{"compound": "clean Si(111)-2×2 with adatoms", "system": "band of the symmetric P-H stretch of PH2 bonded to Si (one mode per cell) at the reacting site after the step PH3(g) → PH2* + H* (at an adatom and the nearest rest atom (bare Si and bare Si)), 1.5 nm² cell", "method": "r2SCAN+rVV10", "remark": "not checked against measurements; the product may have lower forms", "infrared band strength per cell for out-of-plane polarisation [km/mol]": 3.9}
{"compound": "α-cristobalite SiO2(101) with a single-silanol density of 4.9 nm⁻²", "system": "band of the O-H stretch of weakly hydrogen-bonded OH bonded to Hf and Si (one mode per cell) at the reacting site after the step O-Hf(OMe)3* + H2S → O-Hf(OMe)2(SH)* + MeOH (earlier: Hf(OMe)4 monomer binds at O-H and loses OMe as MeOH), 1.6 nm² cell", "method": "GGA-PBEsol", "remark": "not checked against measurements; the product may have lower forms", "infrared band strength per cell for out-of-plane polarisation [km/mol]": 19}
{"compound": "β-Si3N4(0001) with 6.0 NH2 and 6.0 NH per nm²", "system": "band of the antisymmetric deformation of CH3 bonded to N (mixed with the antisymmetric deformation of CH3 bonded to C; 2 modes per cell) at the reacting site after the step N-Hf(NH2)(NEtMe)2* + NH3 → N-Hf(NH2)2(NEtMe)* + HNEtMe (earlier: Hf(NEtMe)4 binds at N-H and loses NEtMe as HNEtMe, then NH3 replaces the grafted group's NEtMe with NH2, releasing HNEtMe), 1.5 nm² cell", "method": "GGA-PBEsol", "remark": "not checked against measurements; the product may have lower forms", "infrared band strength per cell for out-of-plane polarisation [km/mol]": 2.6}
{"compound": "a-InGaZnO4 with 6.9 surface OH sites per nm²", "system": "band of the bend of OH bonded to Ga (one mode per cell) at the reacting site after the step O-SiH2(NEt2)* + H2O → O-SiH2(OH)* + HNEt2 (earlier: SiH2(NEt2)2 binds at O-H and loses NEt2 as HNEt2), 1.2 nm² cell", "method": "r2SCAN+rVV10", "remark": "not checked against measurements; one small patch, and a learned potential made the glass; the product may have lower forms", "infrared band strength per cell for out-of-plane polarisation [km/mol]": 11}